First-principles data

DFT-LDA predicts that a 2D form of monoclinic NbAlN2Br2 (space group Pm, no. 6) (2 layers thick) (remark: doubtful) has an ionization energy of 5.81 eV. r²SCAN gives a 2D form of AlBP2 an ionization energy of 5.43 eV. rev-vdW-DF2 predicts that a 2D form of rhombohedral BiSbTe3 (space group R3m, no. 160) (2 layers thick) (remark: doubtful) has an ionization energy of 5.05 eV. HSE predicts that the (001) face of tetragonal magnesium hydride (13.5 Å thick layer) has an ionization energy of 6.08 eV.